DFT results

[HSE06] InSb3Se6(010) surface in P21/m, 6.1 Å slab (remark: doubtful): ionization potential = 4.95 eV
[r2SCAN] mercury(II) selenide (HgSe) in Pmn21, (100) facet, 9.8 Å slab: ionization potential = 5.34 eV [experiment: HgSe (F-43m): ionisation energy 5.8 eV (photoelectric threshold)]
[r2SCAN] ILaTl, scandium atom occupying a lanthanum lattice site in a sheet, 1/8 substitution: ionization potential = 4.12 eV
[r2SCAN] BiSbSnZn, (11-20)-oriented film, thickness ≈ 9 Å, indices referred to the ordered cell, P substituted for the outermost Bi: ionization potential = 4.75 eV
[LDA] GeNaP(11-20) surface in P63mc, 10.9 Å slab: ionization potential = 3.79 eV
[r2SCAN] aluminium nitride (AlN) in P42/mnm, (110) facet, 13.1 Å slab: ionization potential = 5.84 eV [experiment: AlN (P63mc): ionisation energy 9.5 eV (air-exposed epitaxial film, unchanged after sputter and anneal, synchrotron ARUPS)]
[HSE06] AgBaTe3V(001) surface in P21/m, 9.5 Å slab: ionization potential = 5.20 eV
[PBEsol] CsGaHg2Te4(001) surface in I222, 4.7 Å slab: ionization potential = 5.23 eV
[HISS] NiAs-type BaO in P63/mmc, (10-10) surface, 9.7 Å film: ionization potential = 2.75 eV [experiment: BaO (Fm-3m): ionisation energy 5 eV (photoemission threshold)]
[HLE16] BiLaO4, (001)-oriented film, thickness ≈ 10 Å, indices referred to the ordered cell, Se substituted for the outermost O: ionization potential = 6.93 eV
[HSEsol] As2Li3Y, (10-10)-oriented film, around 11 Å in thickness, indices relative to the ordered structure's axes: ionization potential = 4.18 eV
[TASK] H4K2Mg(001) surface in I4/mmm, 13.4 Å slab: ionization potential = 3.68 eV
[r2SCAN] BiS2Sc, (010)-oriented film, approximately 7 Å in thickness, {11-20}-oriented in the parent hexagonal frame, yttrium in place of the outermost scandium: ionization potential = 3.42 eV
[EV93] MgSbSe2I in C2/m, (010) surface, 6.1 Å film: ionization potential = 4.75 eV
[PBEsol] MgO4SnZn2(010) surface in Cm, 6.7 Å slab: ionization potential = 4.70 eV
[HISS] CdHg4S6Zn(010) surface in Cm, 18.4 Å slab: ionization potential = 6.66 eV
[HSE06] CsNO3Os(010) surface in Pnma, 10.9 Å slab: ionization potential = 7.84 eV
[r2SCAN] C6FeN6Pb2 in P-3, two-dimensional crystal, 1-layer: ionization potential = 4.74 eV
[r²SCAN+rVV10] Sr2CrN3 in P-1, (001) surface, 12.1 Å film: ionization potential = 3.36 eV
[EV93] Ag2SiTe3 in P21/c, (010) surface, 3.6 Å film: ionization potential = 4.84 eV
[LAK] Pd2GeO6, sheet: ionization potential = 8.27 eV
[HSE06] HfSe3Tl2(010) surface in P21/m, 5.9 Å slab: ionization potential = 5.67 eV
[TM] Ag2GeSTe2 in Cmc21, (010) surface, 7.3 Å film: ionization potential = 5.25 eV
[HSE06] CaHPZn(11-20) surface in R-3m, 6.0 Å slab: ionization potential = 4.58 eV